Relaxed structures from a DFT study of Ni on Ti's site at the top of the slip by 1/3[-12-10] on (10-10) in Ti (P63/mmc)

They can include metastable forms and reference structures, such as a clean host or a free molecule. Learned potentials proposed many of the starting structures, and made any amorphous part.

A guest at one site (NiTi143, net moment 0.6 μB), relaxed in r2SCAN with the slip held:
144
Lattice="5.8718 -9.2776 0 5.8718 9.2776 0 0.4404 0 23.0666" pbc="T T T"
Ti 5.869 -5.798 0.775
Ti 2.938 -1.158 0.775
Ti 5.872 -1.16 0.792
Ti 8.808 -1.16 0.784
Ti 2.938 3.477 0.775
Ti 5.872 3.479 0.792
Ti 8.808 3.48 0.784
Ti 5.869 8.117 0.775
Ti 7.341 -3.47 1.648
Ti 1.47 1.16 1.647
Ti 7.341 5.79 1.648
Ti 4.4 -3.475 1.661
Ti 4.404 1.16 1.657
Ti 7.343 1.16 1.662
Ti 10.274 1.16 1.655
Ti 4.4 5.794 1.661
Ti 4.401 -5.799 3.326
Ti 7.339 -5.773 3.298
Ti 1.467 -1.185 3.298
Ti 10.273 -1.159 3.326
Ti 4.402 -1.148 3.337
Ti 7.346 -1.144 3.344
Ti 4.402 3.468 3.337
Ti 7.346 3.463 3.344
Ti 5.924 -8.118 4.172
Ti 2.939 -3.459 4.227
Ti 5.865 -3.483 4.211
Ti 8.811 -3.499 4.227
Ti 2.874 1.16 4.188
Ti 5.845 1.16 4.24
Ti 8.851 1.16 4.249
Ti 5.865 5.802 4.211
Ti 5.903 -5.868 5.859
Ti 5.867 -1.159 5.857
Ti 8.82 -1.164 5.855
Ti 2.897 -1.075 5.901
Ti 2.897 3.395 5.901
Ti 5.867 3.479 5.857
Ti 8.82 3.483 5.855
Ti 5.903 8.188 5.859
Ti 7.318 -3.538 6.747
Ni 1.446 1.16 6.667
Ti 7.318 5.858 6.747
Ti 4.408 -3.461 6.753
Ti 4.425 1.16 6.847
Ti 7.342 1.16 6.781
Ti 4.408 5.78 6.753
Ti 10.311 1.16 6.868
Ti 7.318 -5.852 8.251
Ti 7.346 -1.16 8.301
Ti 1.446 -1.107 8.251
Ti 7.346 3.479 8.301
Ti 4.382 -5.75 8.375
Ti 4.443 -1.168 8.428
Ti 10.253 -1.208 8.375
Ti 4.443 3.488 8.428
Ti 2.862 1.16 9.169
Ti 5.869 -8.118 9.346
Ti 8.77 -3.509 9.299
Ti 2.898 -3.449 9.299
Ti 5.92 -3.487 9.446
Ti 8.827 1.16 9.359
Ti 5.92 5.806 9.446
Ti 5.91 1.16 9.475
Ti 7.756 -5.848 10.875
Ti 7.75 -1.184 10.934
Ti 1.884 -1.11 10.875
Ti 7.75 3.503 10.934
Ti 4.849 -5.803 11.045
Ti 10.721 -1.155 11.045
Ti 4.894 -1.159 11.109
Ti 4.894 3.479 11.109
Ti 6.311 -8.118 12.032
Ti 3.357 -3.464 11.989
Ti 9.228 -3.494 11.989
Ti 3.386 1.16 11.952
Ti 9.21 1.16 12.042
Ti 6.33 -3.498 12.088
Ti 6.346 1.16 12.114
Ti 6.33 5.818 12.088
Ti 6.323 -5.811 13.618
Ti 6.337 -1.164 13.647
Ti 9.231 -1.172 13.598
Ti 3.358 -1.148 13.594
Ti 3.358 3.468 13.594
Ti 6.337 3.483 13.647
Ti 9.231 3.491 13.598
Ti 6.323 8.13 13.618
Ti 4.84 -3.475 14.525
Ti 1.916 1.16 14.527
Ti 4.839 1.16 14.528
Ti 10.707 1.16 14.526
Ti 4.84 5.794 14.525
Ti 7.783 -3.487 14.554
Ti 7.789 1.16 14.579
Ti 7.783 5.806 14.554
Ti 4.838 -5.798 16.17
Ti 7.783 -5.806 16.183
Ti 1.912 -1.153 16.183
Ti 4.84 -1.159 16.176
Ti 7.787 -1.166 16.199
Ti 10.71 -1.16 16.17
Ti 4.84 3.478 16.176
Ti 7.787 3.485 16.199
Ti 6.309 -8.118 17.061
Ti 3.38 -3.476 17.077
Ti 6.308 -3.481 17.067
Ti 9.252 -3.482 17.077
Ti 3.379 1.16 17.072
Ti 6.309 1.16 17.071
Ti 9.253 1.16 17.087
Ti 6.308 5.8 17.067
Ti 6.309 -5.8 18.742
Ti 3.377 -1.157 18.747
Ti 6.311 -1.161 18.747
Ti 3.377 3.477 18.747
Ti 6.311 3.481 18.747
Ti 6.309 8.12 18.742
Ti 9.252 -1.163 18.751
Ti 9.252 3.482 18.751
Ti 4.845 -3.477 19.621
Ti 7.779 -3.479 19.617
Ti 1.907 1.16 19.616
Ti 4.847 1.16 19.62
Ti 7.78 1.16 19.62
Ti 10.716 1.16 19.621
Ti 4.845 5.797 19.621
Ti 7.779 5.798 19.617
Ti 4.847 -5.798 21.301
Ti 7.779 -5.796 21.301
Ti 1.907 -1.162 21.301
Ti 4.843 -1.158 21.304
Ti 7.779 -1.159 21.303
Ti 10.719 -1.16 21.301
Ti 4.843 3.477 21.304
Ti 7.779 3.478 21.303
Ti 6.314 -8.118 22.166
Ti 3.378 -3.481 22.166
Ti 6.31 -3.474 22.168
Ti 9.25 -3.477 22.166
Ti 3.374 1.16 22.163
Ti 6.312 1.16 22.175
Ti 9.25 1.16 22.171
Ti 6.31 5.794 22.168

A guest at one site (NiTi143, net moment 2.6 μB), relaxed in r2SCAN with the slip held:
144
Lattice="5.8718 -9.2776 0 5.8718 9.2776 0 0.4404 0 23.0666" pbc="T T T"
Ti 5.873 -5.798 0.772
Ti 2.936 -1.159 0.772
Ti 5.872 -1.16 0.774
Ti 8.807 -1.159 0.774
Ti 2.936 3.478 0.772
Ti 5.872 3.479 0.774
Ti 8.807 3.478 0.774
Ti 5.873 8.117 0.772
Ti 4.405 -3.481 1.646
Ti 7.34 -3.473 1.649
Ti 1.466 1.16 1.641
Ti 4.406 1.16 1.642
Ti 10.272 1.16 1.646
Ti 4.405 5.801 1.646
Ti 7.34 5.793 1.649
Ti 7.34 1.16 1.657
Ti 4.403 -5.803 3.318
Ti 7.339 -5.795 3.312
Ti 1.467 -1.163 3.312
Ti 4.406 -1.161 3.309
Ti 7.339 -1.157 3.333
Ti 10.275 -1.155 3.318
Ti 4.406 3.48 3.309
Ti 7.339 3.477 3.333
Ti 5.873 -8.118 4.204
Ti 2.943 -3.493 4.209
Ti 5.868 -3.472 4.218
Ti 8.815 -3.465 4.209
Ti 2.939 1.16 4.192
Ti 5.861 1.16 4.222
Ti 8.805 1.16 4.234
Ti 5.868 5.791 4.218
Ti 5.866 -5.794 5.845
Ti 2.935 -1.178 5.822
Ti 2.935 3.497 5.822
Ti 5.866 8.113 5.845
Ti 8.816 -1.155 5.879
Ti 5.871 -1.149 5.868
Ti 5.871 3.468 5.868
Ti 8.816 3.474 5.878
Ti 1.498 1.16 6.723
Ti 7.342 -3.482 6.776
Ti 4.419 -3.438 6.815
Ti 4.332 1.16 6.782
Ti 7.314 1.16 6.814
Ti 10.309 1.16 6.796
Ti 4.419 5.757 6.815
Ti 7.342 5.801 6.776
Ti 4.45 -5.798 8.341
Ti 7.405 -5.847 8.311
Ti 10.322 -1.16 8.341
Ti 1.533 -1.112 8.311
Ti 7.314 -1.149 8.343
Ti 7.314 3.468 8.343
Ti 4.318 -1.055 8.431
Ti 4.318 3.375 8.431
Ti 2.946 -3.469 9.341
Ti 8.817 -3.489 9.341
Ti 5.89 -8.118 9.44
Ti 5.91 -3.457 9.394
Ni 2.723 1.16 9.383
Ti 8.861 1.16 9.396
Ti 5.91 5.776 9.394
Ti 5.917 1.16 9.544
Ti 4.83 -5.809 10.988
Ti 7.744 -5.758 10.956
Ti 1.873 -1.2 10.956
Ti 7.764 -1.16 10.988
Ti 10.702 -1.149 10.988
Ti 7.764 3.48 10.988
Ti 4.91 -1.195 11.08
Ti 4.91 3.515 11.08
Ti 3.438 1.16 11.692
Ti 3.356 -3.474 12.039
Ti 9.228 -3.484 12.039
Ti 6.317 -8.118 12.054
Ti 6.306 -3.491 12.061
Ti 6.307 1.16 12.115
Ti 9.24 1.16 12.059
Ti 6.306 5.81 12.061
Ti 3.366 -1.095 13.531
Ti 3.366 3.414 13.531
Ti 6.297 -5.792 13.606
Ti 6.34 -1.179 13.649
Ti 9.245 -1.176 13.606
Ti 6.34 3.498 13.649
Ti 9.245 3.495 13.606
Ti 6.297 8.111 13.606
Ti 4.82 -3.455 14.532
Ti 7.796 -3.503 14.549
Ti 1.903 1.16 14.469
Ti 4.85 1.16 14.508
Ti 10.719 1.16 14.536
Ti 4.82 5.774 14.532
Ti 7.796 5.822 14.549
Ti 7.793 1.16 14.559
Ti 4.841 -5.795 16.17
Ti 7.789 -5.816 16.158
Ti 4.832 -1.155 16.168
Ti 7.787 -1.166 16.187
Ti 10.713 -1.164 16.17
Ti 1.917 -1.142 16.158
Ti 4.832 3.474 16.168
Ti 7.787 3.485 16.187
Ti 3.38 1.16 17.046
Ti 6.315 -8.118 17.056
Ti 3.373 -3.478 17.079
Ti 6.312 -3.48 17.051
Ti 9.245 -3.48 17.079
Ti 6.307 1.16 17.06
Ti 9.253 1.16 17.075
Ti 6.312 5.8 17.051
Ti 6.312 -5.797 18.731
Ti 3.374 -1.151 18.735
Ti 6.31 -1.163 18.735
Ti 9.251 -1.16 18.746
Ti 3.374 3.47 18.735
Ti 6.31 3.482 18.735
Ti 9.251 3.479 18.746
Ti 6.312 8.116 18.731
Ti 4.843 -3.477 19.611
Ti 7.78 -3.479 19.611
Ti 1.904 1.16 19.605
Ti 4.847 1.16 19.608
Ti 7.777 1.16 19.607
Ti 10.72 1.16 19.611
Ti 4.843 5.797 19.611
Ti 7.78 5.799 19.611
Ti 4.846 -5.798 21.292
Ti 7.779 -5.8 21.289
Ti 1.908 -1.159 21.289
Ti 4.844 -1.159 21.292
Ti 7.779 -1.16 21.292
Ti 10.718 -1.161 21.292
Ti 4.844 3.478 21.292
Ti 7.779 3.479 21.292
Ti 6.311 -8.118 22.158
Ti 3.376 -3.481 22.159
Ti 6.313 -3.478 22.158
Ti 9.247 -3.477 22.159
Ti 3.376 1.16 22.153
Ti 6.314 1.16 22.16
Ti 9.246 1.16 22.157
Ti 6.313 5.798 22.158

A guest at one site (NiTi143, net moment 1.1 μB), relaxed in r2SCAN with the slip held:
144
Lattice="5.8718 -9.2776 0 5.8718 9.2776 0 0.4404 0 23.0666" pbc="T T T"
Ti 5.86 -5.799 0.784
Ti 2.933 -1.154 0.783
Ti 5.878 -1.164 0.784
Ti 8.805 -1.166 0.783
Ti 2.946 3.479 0.783
Ti 5.866 3.479 0.793
Ti 8.81 3.479 0.786
Ti 5.878 8.122 0.784
Ti 4.397 -3.467 1.662
Ti 7.342 -3.492 1.659
Ti 10.269 1.147 1.662
Ti 1.47 1.172 1.659
Ti 4.408 1.153 1.666
Ti 7.34 1.166 1.653
Ti 4.408 5.805 1.666
Ti 7.34 5.792 1.653
Ti 4.401 -5.799 3.311
Ti 1.474 -1.182 3.308
Ti 7.346 -1.137 3.308
Ti 4.389 3.479 3.326
Ti 7.339 3.479 3.341
Ti 7.336 -5.799 3.354
Ti 4.409 -1.156 3.359
Ti 10.281 -1.164 3.359
Ti 5.896 -8.126 4.202
Ti 2.943 -3.478 4.234
Ti 5.896 -3.471 4.202
Ti 8.784 -3.483 4.217
Ti 2.913 1.164 4.217
Ti 5.864 1.176 4.234
Ti 8.815 1.159 4.234
Ti 5.864 5.782 4.234
Ti 5.779 -5.799 5.797
Ti 5.927 -1.203 5.846
Ti 5.928 8.161 5.846
Ti 8.785 -1.23 5.871
Ti 2.913 -1.089 5.871
Ti 2.996 3.479 5.869
Ti 5.866 3.479 5.923
Ti 8.781 3.479 5.88
Ti 4.384 -3.446 6.751
Ti 4.448 1.134 6.791
Ti 7.355 1.12 6.77
Ti 10.256 1.127 6.751
Ti 4.448 5.824 6.791
Ti 7.355 5.838 6.77
Ti 7.301 -3.737 6.956
Ti 1.429 1.417 6.956
Ti 4.585 -5.798 8.286
Ti 7.357 -1.217 8.301
Ti 1.486 -1.103 8.301
Ti 7.342 3.479 8.335
Ti 4.451 -1.185 8.366
Ti 10.322 -1.135 8.366
Ti 4.155 3.479 8.369
Ni 7.276 -5.799 8.493
Ti 8.81 -3.4 9.3
Ti 2.938 1.081 9.3
Ti 5.879 -8.113 9.421
Ti 2.957 -3.537 9.367
Ti 5.879 -3.484 9.421
Ti 5.842 1.237 9.396
Ti 8.829 1.218 9.367
Ti 5.842 5.722 9.396
Ti 7.745 -5.799 10.829
Ti 4.816 -5.799 10.979
Ti 1.89 -1.152 10.969
Ti 4.853 -1.153 11.021
Ti 7.762 -1.168 10.969
Ti 10.725 -1.166 11.021
Ti 7.794 3.479 11.016
Ti 4.91 3.479 11.078
Ti 3.377 -3.47 12.041
Ti 9.229 -3.512 11.974
Ti 3.358 1.193 11.974
Ti 9.249 1.15 12.041
Ti 6.31 -8.113 12.064
Ti 6.31 -3.484 12.064
Ti 6.332 1.16 12.056
Ti 6.332 5.799 12.056
Ti 6.319 -5.799 13.602
Ti 6.316 -1.155 13.612
Ti 9.242 -1.178 13.589
Ti 3.37 -1.142 13.589
Ti 3.345 3.479 13.6
Ti 6.33 3.479 13.646
Ti 9.258 3.479 13.615
Ti 6.316 8.113 13.612
Ti 4.845 -3.472 14.544
Ti 7.779 -3.477 14.537
Ti 1.907 1.158 14.537
Ti 4.838 1.171 14.521
Ti 10.717 1.153 14.544
Ti 4.838 5.787 14.521
Ti 7.787 1.16 14.554
Ti 7.787 5.798 14.554
Ti 4.847 -5.799 16.179
Ti 7.778 -5.799 16.176
Ti 1.911 -1.157 16.181
Ti 4.84 -1.153 16.172
Ti 7.783 -1.163 16.181
Ti 10.712 -1.167 16.172
Ti 4.837 3.479 16.179
Ti 7.788 3.479 16.195
Ti 6.311 -8.12 17.074
Ti 3.379 -3.477 17.08
Ti 6.311 -3.476 17.074
Ti 9.248 -3.481 17.071
Ti 3.376 1.162 17.071
Ti 6.31 1.162 17.065
Ti 9.251 1.158 17.079
Ti 6.31 5.797 17.065
Ti 6.311 -5.799 18.745
Ti 3.376 -1.157 18.746
Ti 6.312 -1.157 18.743
Ti 9.248 -1.163 18.746
Ti 3.375 3.479 18.746
Ti 6.31 3.479 18.747
Ti 6.312 8.115 18.743
Ti 9.252 3.479 18.751
Ti 4.845 -3.475 19.623
Ti 7.779 -3.48 19.621
Ti 1.908 1.161 19.621
Ti 4.844 1.16 19.619
Ti 7.78 1.162 19.619
Ti 10.716 1.156 19.623
Ti 4.844 5.799 19.619
Ti 7.78 5.797 19.619
Ti 4.846 -5.799 21.299
Ti 7.78 -5.799 21.31
Ti 1.908 -1.163 21.299
Ti 4.845 -1.159 21.306
Ti 7.78 -1.157 21.299
Ti 10.717 -1.161 21.306
Ti 4.842 3.479 21.3
Ti 7.779 3.479 21.306
Ti 6.313 -8.119 22.171
Ti 3.378 -3.479 22.17
Ti 6.313 -3.478 22.171
Ti 9.248 -3.479 22.17
Ti 3.376 1.16 22.17
Ti 6.309 1.162 22.172
Ti 9.25 1.16 22.17
Ti 6.309 5.797 22.172

A guest at one site (NiTi143, net moment 0.5 μB), relaxed in r2SCAN with the slip held:
144
Lattice="5.8718 -9.2776 0 5.8718 9.2776 0 0.4404 0 23.0666" pbc="T T T"
Ti 5.869 -5.799 0.774
Ti 2.938 -1.159 0.772
Ti 5.872 -1.159 0.789
Ti 8.808 -1.161 0.782
Ti 2.938 3.478 0.772
Ti 5.872 3.478 0.789
Ti 8.808 3.48 0.782
Ti 5.869 8.119 0.774
Ti 7.341 -3.47 1.646
Ti 1.471 1.16 1.647
Ti 7.341 5.79 1.646
Ti 4.402 -3.476 1.658
Ti 4.403 1.16 1.656
Ti 7.343 1.16 1.659
Ti 10.272 1.16 1.653
Ti 4.402 5.795 1.658
Ti 4.401 -5.8 3.325
Ti 7.34 -5.773 3.297
Ti 1.468 -1.185 3.297
Ti 10.273 -1.159 3.325
Ti 4.401 -1.149 3.334
Ti 7.345 -1.143 3.342
Ti 4.401 3.468 3.334
Ti 7.345 3.462 3.342
Ti 5.923 -8.118 4.167
Ti 2.94 -3.462 4.224
Ti 5.866 -3.484 4.21
Ti 8.811 -3.496 4.224
Ti 2.873 1.16 4.192
Ti 5.844 1.16 4.237
Ti 8.851 1.16 4.247
Ti 5.866 5.803 4.21
Ti 5.903 -5.871 5.858
Ti 5.864 -1.16 5.854
Ti 8.818 -1.162 5.856
Ti 2.901 -1.086 5.897
Ti 2.901 3.405 5.897
Ti 5.864 3.48 5.854
Ti 8.818 3.481 5.856
Ti 5.903 8.191 5.858
Ti 7.317 -3.54 6.745
Ni 1.453 1.16 6.666
Ti 7.317 5.86 6.745
Ti 4.41 -3.466 6.751
Ti 4.419 1.16 6.845
Ti 7.337 1.16 6.777
Ti 4.41 5.786 6.751
Ti 10.311 1.16 6.865
Ti 7.318 -5.864 8.246
Ti 1.446 -1.095 8.246
Ti 7.344 -1.163 8.298
Ti 7.344 3.483 8.298
Ti 4.382 -5.753 8.38
Ti 4.444 -1.171 8.423
Ti 10.253 -1.205 8.38
Ti 4.444 3.49 8.423
Ti 2.872 1.16 9.178
Ti 5.865 -8.118 9.347
Ti 8.769 -3.51 9.292
Ti 2.897 -3.448 9.292
Ti 8.821 1.16 9.347
Ti 5.921 -3.49 9.444
Ti 5.921 5.809 9.444
Ti 5.909 1.16 9.467
Ti 7.755 -5.844 10.876
Ti 7.749 -1.182 10.932
Ti 1.883 -1.115 10.876
Ti 7.749 3.502 10.932
Ti 4.852 -5.804 11.05
Ti 10.724 -1.154 11.05
Ti 4.892 -1.159 11.104
Ti 4.892 3.479 11.104
Ti 6.315 -8.118 12.032
Ti 3.357 -3.465 11.983
Ti 9.229 -3.494 11.983
Ti 3.383 1.16 11.954
Ti 9.21 1.16 12.032
Ti 6.33 -3.496 12.086
Ti 6.343 1.16 12.109
Ti 6.33 5.816 12.086
Ti 6.325 -5.81 13.617
Ti 6.335 -1.163 13.644
Ti 9.23 -1.171 13.595
Ti 3.359 -1.149 13.591
Ti 3.359 3.469 13.591
Ti 6.335 3.483 13.644
Ti 9.23 3.491 13.595
Ti 6.325 8.13 13.617
Ti 4.839 -3.476 14.522
Ti 1.916 1.16 14.528
Ti 4.838 1.16 14.527
Ti 10.707 1.16 14.521
Ti 4.839 5.795 14.522
Ti 7.784 -3.486 14.551
Ti 7.789 1.16 14.573
Ti 7.784 5.806 14.551
Ti 4.838 -5.798 16.167
Ti 7.784 -5.805 16.182
Ti 1.912 -1.154 16.182
Ti 4.839 -1.159 16.173
Ti 7.787 -1.165 16.196
Ti 10.71 -1.16 16.167
Ti 4.839 3.479 16.173
Ti 7.787 3.484 16.196
Ti 6.309 -8.118 17.058
Ti 3.38 -3.477 17.075
Ti 6.309 -3.481 17.064
Ti 9.252 -3.481 17.075
Ti 3.379 1.16 17.072
Ti 6.309 1.16 17.067
Ti 9.253 1.16 17.083
Ti 6.309 5.8 17.064
Ti 6.309 -5.801 18.739
Ti 3.378 -1.158 18.745
Ti 6.31 -1.161 18.744
Ti 9.251 -1.163 18.749
Ti 3.378 3.478 18.745
Ti 6.31 3.48 18.744
Ti 9.251 3.482 18.749
Ti 6.309 8.12 18.739
Ti 4.846 -3.478 19.618
Ti 7.779 -3.479 19.614
Ti 1.908 1.16 19.613
Ti 4.846 1.16 19.618
Ti 7.78 1.16 19.616
Ti 10.715 1.16 19.619
Ti 4.846 5.798 19.618
Ti 7.779 5.798 19.614
Ti 4.847 -5.799 21.3
Ti 7.779 -5.796 21.298
Ti 1.907 -1.162 21.298
Ti 4.843 -1.159 21.301
Ti 7.779 -1.158 21.3
Ti 10.719 -1.16 21.3
Ti 4.843 3.478 21.301
Ti 7.779 3.478 21.3
Ti 6.315 -8.118 22.163
Ti 3.378 -3.481 22.162
Ti 6.311 -3.474 22.167
Ti 9.25 -3.477 22.162
Ti 3.375 1.16 22.162
Ti 6.311 1.16 22.172
Ti 9.25 1.16 22.169
Ti 6.311 5.794 22.167

A guest at one site (NiTi143, net moment 0.1 μB), relaxed in r2SCAN with the slip held:
144
Lattice="5.8718 -9.2776 0 5.8718 9.2776 0 0.4404 0 23.0666" pbc="T T T"
Ti 5.906 -5.798 0.708
Ti 5.838 3.478 0.707
Ti 5.872 -1.159 0.798
Ti 8.808 -1.224 0.758
Ti 2.936 -1.096 0.758
Ni 2.936 3.478 0.81
Ti 8.808 3.479 0.761
Ti 5.872 8.117 0.798
Ti 4.408 -3.481 1.627
Ti 7.381 -3.526 1.607
Ti 1.508 1.206 1.606
Ti 4.362 1.208 1.608
Ti 7.337 1.162 1.627
Ti 10.28 1.162 1.627
Ti 4.362 5.75 1.606
Ti 7.336 5.796 1.627
Ti 4.432 -5.799 3.277
Ti 7.407 -5.799 3.299
Ti 1.473 -1.153 3.293
Ti 4.398 -1.154 3.293
Ti 7.344 -1.166 3.293
Ti 10.27 -1.166 3.292
Ti 4.337 3.48 3.301
Ti 7.311 3.479 3.277
Ti 5.876 -8.112 4.174
Ti 2.936 -3.494 4.176
Ti 5.876 -3.485 4.174
Ti 8.807 -3.455 4.227
Ti 2.936 1.136 4.228
Ti 5.867 1.165 4.173
Ti 8.808 1.174 4.176
Ti 5.868 5.794 4.174
Ti 5.883 -5.799 5.815
Ti 2.936 -1.171 5.833
Ti 5.872 -1.16 5.816
Ti 8.808 -1.149 5.833
Ti 2.935 3.479 5.828
Ti 5.861 3.479 5.812
Ti 8.808 3.479 5.815
Ti 5.872 8.119 5.816
Ti 4.406 -3.483 6.749
Ti 7.338 1.163 6.748
Ti 10.277 1.164 6.749
Ti 7.337 5.796 6.748
Ti 7.337 -3.477 6.772
Ti 1.465 1.158 6.772
Ti 4.408 1.158 6.772
Ti 4.408 5.801 6.772
Ti 4.406 -5.799 8.324
Ti 7.338 -5.799 8.329
Ti 1.465 -1.165 8.327
Ti 4.408 -1.166 8.329
Ti 7.338 -1.155 8.327
Ti 10.279 -1.154 8.329
Ti 4.405 3.479 8.328
Ti 7.337 3.479 8.316
Ti 5.871 -8.118 9.377
Ti 2.933 -3.483 9.366
Ti 5.871 -3.479 9.377
Ti 8.808 -3.477 9.376
Ti 2.936 1.158 9.376
Ti 5.875 1.162 9.379
Ti 8.806 1.164 9.367
Ti 5.875 5.796 9.379
Ti 4.846 -5.799 11.001
Ti 7.784 -5.799 11.002
Ti 1.908 -1.164 10.997
Ti 4.844 -1.162 11.001
Ti 7.779 -1.157 10.997
Ti 10.716 -1.157 11
Ti 4.843 3.479 11.002
Ti 7.776 3.479 10.989
Ti 6.315 -8.119 12.046
Ti 3.376 -3.482 12.04
Ti 6.315 -3.478 12.047
Ti 9.248 -3.48 12.046
Ti 3.376 1.161 12.046
Ti 6.31 1.159 12.048
Ti 9.247 1.163 12.04
Ti 6.309 5.799 12.048
Ti 6.314 -5.799 13.615
Ti 3.376 -1.161 13.611
Ti 6.312 -1.16 13.619
Ti 9.248 -1.159 13.611
Ti 3.377 3.479 13.624
Ti 6.311 3.479 13.614
Ti 9.247 3.479 13.618
Ti 6.312 8.118 13.619
Ti 4.846 -3.479 14.546
Ti 7.778 1.159 14.547
Ti 10.717 1.16 14.546
Ti 7.778 5.8 14.547
Ti 7.78 -3.481 14.553
Ti 1.909 1.162 14.552
Ti 4.844 1.162 14.553
Ti 4.844 5.797 14.553
Ti 4.851 -5.799 16.189
Ti 7.775 -5.799 16.198
Ti 1.913 -1.158 16.187
Ti 4.839 -1.159 16.187
Ti 7.785 -1.161 16.188
Ti 10.711 -1.161 16.187
Ti 4.85 3.479 16.198
Ti 7.773 3.479 16.189
Ti 6.313 -8.125 17.081
Ti 3.376 -3.482 17.071
Ti 6.314 -3.472 17.082
Ti 9.248 -3.495 17.084
Ti 3.376 1.176 17.085
Ti 6.31 1.152 17.082
Ti 9.248 1.163 17.072
Ti 6.311 5.806 17.082
Ti 3.376 -1.156 18.73
Ti 9.248 -1.163 18.73
Ti 6.312 -5.799 18.752
Ti 6.312 -1.16 18.775
Ti 3.377 3.479 18.798
Ti 6.312 3.479 18.752
Ti 9.248 3.479 18.753
Ti 6.312 8.118 18.775
Ti 4.837 -3.475 19.612
Ti 7.788 -3.49 19.628
Ti 1.917 1.171 19.628
Ti 4.836 1.17 19.628
Ti 7.788 1.155 19.612
Ti 10.709 1.155 19.612
Ti 4.837 5.788 19.627
Ti 7.787 5.803 19.612
Ti 4.845 -5.799 21.298
Ti 7.81 -1.186 21.3
Ti 10.686 -1.186 21.3
Ti 1.938 -1.133 21.3
Ti 4.815 -1.134 21.3
Ti 7.779 3.479 21.298
Ti 7.736 -5.799 21.356
Ti 4.889 3.48 21.355
Ti 6.28 -8.151 22.138
Ti 3.376 -3.47 22.147
Ti 6.281 -3.446 22.138
Ti 6.343 1.127 22.136
Ti 9.248 1.151 22.148
Ti 6.344 5.831 22.137
Ti 9.248 -3.573 22.226
Ti 3.378 1.254 22.226
